Simulation summary

[TPSSh] calcium nitride (P-3m1), +1.2% isotropic strain within the (10-10) plane: calculated Eg = 2.23 eV [lab value: unstrained Ca3N2 (α, anti-bixbyite, Ia-3): band gap 1.55 eV]
[r2SCAN+D3(BJ)-ATM] Y3CuSnS7 (P63), +3% biaxial (0001) strain at constant perpendicular cell length: calculated Eg = 1.92 eV
[HSE06] MgZnHfTiN4 (P2/m): calculated Eg = 1.81 eV
[HSE06] lead(II) oxide (Imm2), +0.8% isotropic strain within the (001) plane: calculated Eg = 2.00 eV [lab value: unstrained PbO (phase not stated): band gap 2.0 eV]
[HSE06] SrYLiSe3 (Cmcm): calculated Eg = 2.37 eV
[HSE06] Ti6AlInN2 (Fm-3m): calculated Eg = 0.00 eV
[r2SCAN] InGa2N3 (Imm2): calculated Eg = 1.05 eV
[evGW@r2SCAN] AgHg2AlSe3S (Cm): calculated Eg = 0.99 eV
[rVV10] Mo2PdTe3Se3 (R3) (remark: doubtful): calculated Eg = 0.00 eV
[LDA] TiZr2S2Se4 (C2/m) (remark: doubtful: the gap is so narrow that the bands may be crossed or inverted): calculated Eg = 0.06 eV
[PBEsol+DMFT] Ta2WRu2 (I4mm): calculated Eg = 0.00 eV
[PBEsol0] LiFeF6 (R-3): calculated Eg = 4.88 eV
[r2SCAN] WTi3C4 (Amm2): calculated Eg = 0.00 eV
[PBEsol] NaZnP (P4/nmm): calculated Eg = 0.85 eV
[HSE06] Ti2Se (P63/mmc), in the Ti2S lattice: calculated Eg = 0.00 eV
[AM05] Sn4SSeTe2 (R-3m), P = 3 GPa: calculated Eg = 0.00 eV